Calculated properties

We ran PET-OMat-S (machine-learned potential) on CePd2Ga2 (P4/nmm) (-1.5% biaxial strain in the (110) plane) and found that its strain energy per atom is 0.410 meV atom⁻¹ and its mean biaxial stress (tension positive) is -0.240 GPa.